Relaxed structures from a DFT study of these cases:
- H in place of one Rh atom in the top plane of the stepped Rh(211) surface; H sits at the side of the vacancy
- H in place of one Rh atom 0.7 Å below the stepped Rh(211) surface; H sits at the side of the vacancy
- H in place of one Rh atom 2.2 Å below the stepped Rh(211) surface; H sits at the side of the vacancy
- H in place of one Rh atom 4.5 Å below the stepped Rh(211) surface; H sits at the side of the vacancy

They can include metastable forms, forms that only their symmetry keeps from distorting, and reference structures, such as a clean host or a free molecule. Many lattices were held, and may come from another functional. Learned potentials proposed many of the starting structures, and made any amorphous part.

A slab (1 H and 55 Rh atoms), relaxed in rev-vdW-DF2 with the first 16 atoms held:
56
Lattice="8.5123 0 0 -1.7025 8.3403 0 0 0 23.6" pbc="T T F"
Rh 4.256 1.738 5.5
Rh 5.959 3.823 5.5
Rh -0.851 5.908 5.5
Rh 0.851 7.993 5.5
Rh 6.81 1.39 6.277
Rh 0 3.475 6.277
Rh 1.702 5.56 6.277
Rh 3.405 7.645 6.277
Rh 0.851 1.042 7.054
Rh 2.554 3.128 7.054
Rh 4.256 5.213 7.054
Rh 5.959 7.298 7.054
Rh 3.405 0.695 7.831
Rh 5.107 2.78 7.831
Rh 6.81 4.865 7.831
Rh 0 6.95 7.831
Rh 5.98 0.336 8.582
Rh 7.677 2.413 8.582
Rh 0.868 4.501 8.585
Rh 2.573 6.59 8.585
Rh 1.715 2.072 9.376
Rh 3.416 4.161 9.375
Rh 5.122 6.245 9.376
Rh -1.694 8.334 9.38
Rh 4.268 1.73 10.143
Rh 5.968 3.812 10.143
Rh -0.844 5.903 10.131
Rh 0.857 7.987 10.131
Rh 6.814 1.386 10.922
Rh 0.004 3.471 10.895
Rh 1.694 5.567 10.913
Rh 3.41 7.642 10.895
Rh 0.849 1.049 11.696
Rh 2.556 3.132 11.689
Rh 4.252 5.21 11.689
Rh 5.952 7.299 11.696
Rh 3.406 0.706 12.442
Rh 6.799 4.862 12.442
Rh -0.008 6.957 12.44
Rh 5.112 2.777 12.47
Rh 0.852 4.501 13.202
Rh 2.571 6.605 13.202
Rh 5.989 0.345 13.269
Rh 7.669 2.403 13.269
Rh 1.703 2.081 14.041
Rh 5.112 6.256 14.041
Rh -1.684 8.325 14.003
Rh 3.418 4.16 14.056
Rh 4.255 1.724 14.745
Rh 5.972 3.826 14.745
Rh -0.867 5.909 14.72
Rh 0.846 8.008 14.719
Rh 0.028 3.565 15.447
Rh 1.649 5.603 15.431
Rh 3.322 7.6 15.447
H 5.459 2.493 15.779

A slab (1 H and 55 Rh atoms), relaxed in rev-vdW-DF2 with the first 16 atoms held:
56
Lattice="8.5123 0 0 -1.7025 8.3403 0 0 0 23.6" pbc="T T F"
Rh 4.256 1.738 5.5
Rh 5.959 3.823 5.5
Rh -0.851 5.908 5.5
Rh 0.851 7.993 5.5
Rh 6.81 1.39 6.277
Rh 0 3.475 6.277
Rh 1.702 5.56 6.277
Rh 3.405 7.645 6.277
Rh 0.851 1.042 7.054
Rh 2.554 3.128 7.054
Rh 4.256 5.213 7.054
Rh 5.959 7.298 7.054
Rh 3.405 0.695 7.831
Rh 5.107 2.78 7.831
Rh 6.81 4.865 7.831
Rh 0 6.95 7.831
Rh 5.982 0.336 8.579
Rh 7.679 2.414 8.582
Rh 0.866 4.501 8.585
Rh 2.572 6.59 8.584
Rh 1.715 2.074 9.377
Rh 3.416 4.162 9.374
Rh 5.123 6.244 9.375
Rh -1.693 8.332 9.381
Rh 4.268 1.731 10.138
Rh 5.97 3.813 10.141
Rh -0.847 5.897 10.141
Rh 0.861 7.99 10.138
Rh 6.814 1.388 10.919
Rh 0.004 3.469 10.908
Rh 1.695 5.567 10.914
Rh 3.41 7.642 10.89
Rh 0.849 1.048 11.697
Rh 2.554 3.133 11.686
Rh 4.252 5.211 11.687
Rh 5.951 7.299 11.692
Rh 3.405 0.705 12.441
Rh -0.008 6.956 12.439
Rh 5.109 2.778 12.457
Rh 6.796 4.863 12.453
Rh 0.858 4.503 13.206
Rh 2.577 6.607 13.201
Rh 5.987 0.35 13.256
Rh 7.674 2.384 13.281
Rh 1.716 2.078 14.036
Rh 5.113 6.263 14.041
Rh -1.68 8.308 14.004
Rh 3.423 4.16 14.059
Rh 4.25 1.729 14.711
Rh 5.935 3.828 14.734
Rh -0.857 5.904 14.729
Rh 0.848 8.004 14.721
H 7.079 2.539 15.175
Rh 1.672 5.615 15.437
Rh 3.334 7.633 15.435
Rh 0.078 3.576 15.466

A slab (1 H and 55 Rh atoms), relaxed in rev-vdW-DF2 with the first 16 atoms held:
56
Lattice="8.5123 0 0 -1.7025 8.3403 0 0 0 23.6" pbc="T T F"
Rh 4.256 1.738 5.5
Rh 5.959 3.823 5.5
Rh -0.851 5.908 5.5
Rh 0.851 7.993 5.5
Rh 6.81 1.39 6.277
Rh 0 3.475 6.277
Rh 1.702 5.56 6.277
Rh 3.405 7.645 6.277
Rh 0.851 1.042 7.054
Rh 2.554 3.128 7.054
Rh 4.256 5.213 7.054
Rh 5.959 7.298 7.054
Rh 3.405 0.695 7.831
Rh 5.107 2.78 7.831
Rh 6.81 4.865 7.831
Rh 0 6.95 7.831
Rh 5.974 0.335 8.58
Rh 7.682 2.417 8.572
Rh 0.869 4.503 8.581
Rh 2.573 6.585 8.572
Rh 1.715 2.073 9.379
Rh 3.419 4.16 9.379
Rh 5.117 6.25 9.371
Rh -1.695 8.332 9.371
Rh 4.264 1.731 10.149
Rh 5.969 3.818 10.133
Rh 0.858 7.984 10.133
Rh -0.852 5.908 10.152
Rh 6.813 1.388 10.893
Rh 0.003 3.474 10.9
Rh 1.704 5.557 10.9
Rh 3.408 7.643 10.893
Rh 0.857 1.04 11.691
Rh 2.558 3.125 11.706
Rh 4.26 5.208 11.691
Rh 5.956 7.3 11.698
Rh 6.791 4.873 12.444
Rh -0.011 6.967 12.444
Rh 3.42 0.71 12.482
Rh 5.096 2.762 12.482
Rh 5.94 0.363 13.198
Rh 7.675 2.415 13.206
Rh 0.856 4.514 13.217
Rh 2.574 6.593 13.206
Rh 1.715 2.061 14.043
Rh 3.431 4.163 14.043
Rh 5.111 6.246 14.067
Rh -1.692 8.339 14.067
Rh 5.981 3.823 14.71
Rh -0.849 5.906 14.74
Rh 0.855 7.971 14.71
H 3.028 2.741 14.996
Rh 6.697 1.391 15.397
Rh -0.04 3.496 15.449
Rh 1.674 5.596 15.449
Rh 3.381 7.756 15.397

A slab (1 H and 55 Rh atoms), relaxed in rev-vdW-DF2 with the first 16 atoms held:
56
Lattice="8.5123 0 0 -1.7025 8.3403 0 0 0 23.6" pbc="T T F"
Rh 4.256 1.738 5.5
Rh 5.959 3.823 5.5
Rh -0.851 5.908 5.5
Rh 0.851 7.993 5.5
Rh 6.81 1.39 6.277
Rh 0 3.475 6.277
Rh 1.702 5.56 6.277
Rh 3.405 7.645 6.277
Rh 0.851 1.042 7.054
Rh 2.554 3.128 7.054
Rh 4.256 5.213 7.054
Rh 5.959 7.298 7.054
Rh 3.405 0.695 7.831
Rh 5.107 2.78 7.831
Rh 6.81 4.865 7.831
Rh 0 6.95 7.831
Rh 5.973 0.336 8.58
Rh 7.681 2.418 8.572
Rh 0.869 4.503 8.58
Rh 2.574 6.586 8.57
Rh 1.714 2.073 9.372
Rh 3.418 4.161 9.376
Rh 5.116 6.25 9.373
Rh -1.694 8.333 9.376
Rh 5.969 3.82 10.136
Rh -0.85 5.91 10.149
Rh 0.859 7.986 10.133
Rh 4.264 1.735 10.153
Rh 6.813 1.388 10.893
Rh 0.003 3.475 10.899
Rh 1.706 5.56 10.897
Rh 3.407 7.645 10.891
Rh 0.856 1.035 11.69
Rh 2.557 3.122 11.697
Rh 4.26 5.209 11.692
Rh 5.954 7.296 11.701
Rh 6.789 4.872 12.449
Rh -0.01 6.964 12.443
Rh 3.42 0.714 12.486
Rh 5.102 2.767 12.485
Rh 5.935 0.362 13.198
Rh 7.676 2.409 13.202
Rh 0.863 4.515 13.213
Rh 2.574 6.597 13.205
Rh 1.706 2.065 14.009
Rh 3.382 4.154 14.033
Rh 5.113 6.251 14.061
Rh -1.698 8.331 14.073
Rh -0.851 5.904 14.741
Rh 0.85 7.989 14.701
Rh 6.001 3.799 14.757
Rh 6.71 1.367 15.405
Rh -0.015 3.493 15.441
H 4.362 3.578 15.351
Rh 1.668 5.604 15.449
Rh 3.37 7.764 15.4

A slab (1 H and 55 Rh atoms), relaxed in rev-vdW-DF2 with the first 16 atoms held:
56
Lattice="8.5123 0 0 -1.7025 8.3403 0 0 0 23.6" pbc="T T F"
Rh 4.256 1.738 5.5
Rh 5.959 3.823 5.5
Rh -0.851 5.908 5.5
Rh 0.851 7.993 5.5
Rh 6.81 1.39 6.277
Rh 0 3.475 6.277
Rh 1.702 5.56 6.277
Rh 3.405 7.645 6.277
Rh 0.851 1.042 7.054
Rh 2.554 3.128 7.054
Rh 4.256 5.213 7.054
Rh 5.959 7.298 7.054
Rh 3.405 0.695 7.831
Rh 5.107 2.78 7.831
Rh 6.81 4.865 7.831
Rh 0 6.95 7.831
Rh 5.981 0.329 8.584
Rh 7.675 2.413 8.581
Rh 0.864 4.507 8.576
Rh 2.576 6.593 8.581
Rh 1.714 2.075 9.377
Rh 3.417 4.161 9.377
Rh 5.119 6.255 9.384
Rh -1.7 8.329 9.384
Rh 4.276 1.722 10.144
Rh 5.969 3.815 10.137
Rh -0.846 5.904 10.14
Rh 0.861 7.984 10.137
Rh 6.816 1.381 10.931
Rh 0.006 3.475 10.894
Rh 1.704 5.554 10.894
Rh 3.415 7.642 10.931
Rh 0.844 1.039 11.687
Rh 2.56 3.122 11.698
Rh 4.258 5.22 11.687
Rh 5.926 7.324 11.735
Rh 3.423 0.692 12.439
Rh 5.114 2.764 12.439
Rh 6.799 4.879 12.43
Rh -0.015 6.958 12.43
Rh 7.667 2.424 13.194
Rh 0.864 4.507 13.201
Rh 2.564 6.599 13.194
Rh 8.509 0.003 14.035
Rh 5.104 6.258 14.035
Rh 1.718 2.076 14.064
Rh 3.417 4.157 14.064
H 5.736 0.529 14.257
Rh 4.274 1.723 14.669
Rh 5.957 3.828 14.706
Rh -0.858 5.913 14.711
Rh 0.846 7.993 14.706
Rh 6.808 1.397 15.355
Rh -0.033 3.505 15.429
Rh 1.667 5.587 15.429
Rh 3.398 7.646 15.355

A slab (1 H and 55 Rh atoms), relaxed in rev-vdW-DF2 with the first 16 atoms held:
56
Lattice="8.5123 0 0 -1.7025 8.3403 0 0 0 23.6" pbc="T T F"
Rh 4.256 1.738 5.5
Rh 5.959 3.823 5.5
Rh -0.851 5.908 5.5
Rh 0.851 7.993 5.5
Rh 6.81 1.39 6.277
Rh 0 3.475 6.277
Rh 1.702 5.56 6.277
Rh 3.405 7.645 6.277
Rh 0.851 1.042 7.054
Rh 2.554 3.128 7.054
Rh 4.256 5.213 7.054
Rh 5.959 7.298 7.054
Rh 3.405 0.695 7.831
Rh 5.107 2.78 7.831
Rh 6.81 4.865 7.831
Rh 0 6.95 7.831
Rh 5.981 0.329 8.582
Rh 7.675 2.413 8.581
Rh 0.863 4.508 8.576
Rh 2.575 6.593 8.581
Rh 1.715 2.076 9.378
Rh 3.416 4.159 9.378
Rh 5.118 6.253 9.382
Rh -1.698 8.331 9.382
Rh 4.276 1.722 10.144
Rh 5.969 3.815 10.136
Rh -0.845 5.902 10.14
Rh 0.861 7.984 10.136
Rh 6.815 1.381 10.931
Rh 0.007 3.475 10.895
Rh 1.704 5.554 10.895
Rh 3.415 7.642 10.931
Rh 0.843 1.04 11.692
Rh 2.559 3.123 11.701
Rh 4.257 5.221 11.692
Rh 5.929 7.322 11.718
Rh 3.43 0.691 12.443
Rh 5.117 2.757 12.443
Rh 6.798 4.88 12.429
Rh -0.016 6.959 12.429
Rh 7.658 2.417 13.196
Rh 0.865 4.506 13.209
Rh 2.568 6.609 13.196
Rh 8.499 0.009 14.031
Rh 5.096 6.267 14.031
Rh 1.715 2.079 14.064
Rh 3.413 4.159 14.064
Rh 4.295 1.706 14.649
Rh 5.95 3.835 14.698
Rh -0.844 5.902 14.711
Rh 0.838 7.999 14.698
H 5.286 7.846 15.171
Rh 6.747 1.412 15.337
Rh 3.371 7.702 15.337
Rh -0.048 3.496 15.432
Rh 1.672 5.603 15.432

A slab (1 H and 55 Rh atoms), relaxed in rev-vdW-DF2 with the first 16 atoms held:
56
Lattice="8.5123 0 0 -1.7025 8.3403 0 0 0 23.6" pbc="T T F"
Rh 4.256 1.738 5.5
Rh 5.959 3.823 5.5
Rh -0.851 5.908 5.5
Rh 0.851 7.993 5.5
Rh 6.81 1.39 6.277
Rh 0 3.475 6.277
Rh 1.702 5.56 6.277
Rh 3.405 7.645 6.277
Rh 0.851 1.042 7.054
Rh 2.554 3.128 7.054
Rh 4.256 5.213 7.054
Rh 5.959 7.298 7.054
Rh 3.405 0.695 7.831
Rh 5.107 2.78 7.831
Rh 6.81 4.865 7.831
Rh 0 6.95 7.831
Rh 5.992 0.342 8.606
Rh 7.679 2.379 8.594
Rh 0.866 4.499 8.572
Rh 2.576 6.592 8.572
Rh 8.504 0.001 9.393
Rh 1.717 2.069 9.38
Rh 3.419 4.16 9.376
Rh 5.119 6.258 9.377
Rh 4.293 1.72 10.146
Rh -0.847 5.906 10.135
Rh 0.857 7.987 10.132
Rh 5.956 3.794 10.153
H 7.12 2.402 10.318
Rh 0.021 3.476 10.914
Rh 1.711 5.566 10.891
Rh 3.414 7.657 10.89
Rh 0.823 1.05 11.68
Rh 2.558 3.131 11.69
Rh 4.258 5.217 11.691
Rh 5.939 7.336 11.673
Rh 3.399 0.71 12.429
Rh 5.119 2.771 12.428
Rh 6.794 4.877 12.438
Rh -0.013 6.964 12.429
Rh 5.978 0.38 13.151
Rh 7.642 2.414 13.171
Rh 0.868 4.512 13.201
Rh 2.569 6.601 13.197
Rh 0 0.003 14.027
Rh 1.712 2.079 14.041
Rh 3.417 4.166 14.041
Rh 5.119 6.256 14.04
Rh 4.256 1.746 14.724
Rh 5.955 3.828 14.727
Rh -0.847 5.914 14.714
Rh 0.853 7.994 14.712
Rh 6.767 1.43 15.422
Rh -0.037 3.507 15.414
Rh 1.678 5.59 15.437
Rh 3.376 7.685 15.409

A slab (1 H and 55 Rh atoms), relaxed in rev-vdW-DF2 with the first 16 atoms held:
56
Lattice="8.5123 0 0 -1.7025 8.3403 0 0 0 23.6" pbc="T T F"
Rh 4.256 1.738 5.5
Rh 5.959 3.823 5.5
Rh -0.851 5.908 5.5
Rh 0.851 7.993 5.5
Rh 6.81 1.39 6.277
Rh 0 3.475 6.277
Rh 1.702 5.56 6.277
Rh 3.405 7.645 6.277
Rh 0.851 1.042 7.054
Rh 2.554 3.128 7.054
Rh 4.256 5.213 7.054
Rh 5.959 7.298 7.054
Rh 3.405 0.695 7.831
Rh 5.107 2.78 7.831
Rh 6.81 4.865 7.831
Rh 0 6.95 7.831
Rh 5.988 0.346 8.603
Rh 7.668 2.404 8.603
Rh 0.864 4.504 8.571
Rh 2.57 6.593 8.571
Rh 8.493 0.016 9.364
Rh 1.714 2.082 9.376
Rh 3.42 4.158 9.378
Rh 5.112 6.245 9.376
Rh 4.306 1.721 10.145
Rh 5.985 3.777 10.145
Rh -0.851 5.907 10.132
Rh 0.852 7.993 10.132
H 7.736 0.633 10.933
Rh -0.003 3.483 10.889
Rh 1.703 5.56 10.893
Rh 3.397 7.647 10.889
Rh 0.828 1.077 11.692
Rh 2.558 3.129 11.688
Rh 4.256 5.208 11.688
Rh 5.921 7.313 11.692
Rh 3.405 0.708 12.429
Rh 5.127 2.764 12.41
Rh 6.797 4.863 12.429
Rh -0.017 6.964 12.431
Rh 5.969 0.374 13.172
Rh 7.637 2.417 13.172
Rh 0.862 4.507 13.197
Rh 2.567 6.594 13.197
Rh 8.508 0.004 14.043
Rh 1.712 2.077 14.043
Rh 3.417 4.16 14.036
Rh 5.117 6.247 14.043
Rh 4.255 1.743 14.722
Rh 5.953 3.822 14.722
Rh -0.85 5.909 14.709
Rh 0.85 7.991 14.709
Rh 6.762 1.429 15.43
Rh -0.037 3.504 15.415
Rh 1.673 5.584 15.433
Rh 3.369 7.676 15.415
